We ran PBEsol on Na2HgSnSSe3 (Cm) and found that its E_form is -0.60 eV atom⁻¹. When VTiNbS6 (Cm) is calculated with r²SCAN+D3(BJ) (remark: doubtful: it includes the strain energy of another functional's geometry), the E_form is -1.25 eV atom⁻¹. When SnInAg4Sb2 (P-4m2, #115) is calculated with r2SCAN, the E_form is 0.15 eV atom⁻¹. We ran LDA on FeCdRbCsH6 (P3m1, #156) (remark: doubtful: it includes the strain energy of another functional's geometry) and found that its E_form is -0.28 eV atom⁻¹. We ran WC on Pd2La2O7 (Fd-3m, #227) (remark: doubtful: it includes the strain energy of another functional's geometry) and found that its E_form is -1.88 eV atom⁻¹. When TaCo2N3 (C2/m, #12) is calculated with PBEsol, the E_form is -0.25 eV atom⁻¹. When In2AuSc3 (P4/mmm, #123) is calculated with RPA@r²SCAN, the E_form is -0.56 eV atom⁻¹. When Rh5Ta (Cmmm, #65) is calculated with r²SCAN+SOC (remark: doubtful: it includes the strain energy of another functional's geometry), the E_form is -0.42 eV atom⁻¹. When In3NAs2 (P3m1) is calculated with r2SCAN, the E_form is -0.08 eV atom⁻¹. We ran r2SCAN on cadmium germanium phosphide (CdGeP2) (Amm2, #38) (remark: doubtful: it includes the strain energy of another functional's geometry) and found that its E_form is -0.02 eV atom⁻¹. As measured, CdGeP2 (I-42d) has a formation enthalpy of -97.2 kJ/mol. We ran SOGGA11 on MoHf2SiC4 (P3m1, #156) (P3m1 site ordering, fraction of unlike pairs = 10%) (remark: doubtful: it includes the strain energy of another functional's geometry) and found that its E_form is -0.19 eV atom⁻¹. We ran PBEsol on Al3MgSr2 (Cm, #8) and found that its E_form is -0.20 eV atom⁻¹. We ran LAK on Ta2Mn3Al (P4/mmm) (remark: doubtful: it includes the strain energy of another functional's geometry) and found that its E_form is -0.04 eV atom⁻¹. When CrAsSiO (Pmma, #51) is calculated with LDA (remark: doubtful: it includes the strain energy of another functional's geometry), the E_form is -0.64 eV atom⁻¹. We ran SevenNet-l3i5 (machine-learned potential) on CoRh4Zr5 (P4/mmm, #123) and found that its E_form is -0.67 eV atom⁻¹. When Cu2TiIn3O6 (C2/m, #12) is calculated with r2SCAN, the E_form is -1.40 eV atom⁻¹. We ran WC on Ge2Sn4Se5Te (P3m1) (remark: doubtful: it includes the strain energy of another functional's geometry) and found that its E_form is -0.39 eV atom⁻¹. When Ga7NP3As3 (R3m) is calculated with SevenNet-0 (machine-learned potential), the E_form is -0.28 eV atom⁻¹. We ran r2SCAN on In3Pt7 (C2/m, #12) and found that its E_form is -0.44 eV atom⁻¹. We ran PBEsol on GaAlNa2Te4 (Pc, #7) and found that its E_form is -0.58 eV atom⁻¹. We ran r2SCAN on cubic double perovskite strontium chromium rhenium oxide (remark: doubtful) and found that its E_form is -2.59 eV atom⁻¹. We ran r2SCAN on RhNi3Cu3Al (R3m) and found that its E_form is -0.08 eV atom⁻¹. We ran RPA@r²SCAN on AlGaN2 (P-3m1) and found that its E_form is -0.79 eV atom⁻¹. When BaNiCu2 (R3m) is calculated with PET-OMat-S (machine-learned potential), the E_form is -0.02 eV atom⁻¹.